r²SCAN+rVV10 shifted to the HSE06 gap run on CsTl2LaCl6 [No. 146] finished: long-wavelength index of refraction = 1.77, high-frequency dielectric constant ε_∞ = 3.14, RI at 589 nm = 1.81, zero-frequency electronic birefringence Δn(0) = 0.021, birefringence at 589 nm = 0.023, ν_d = 30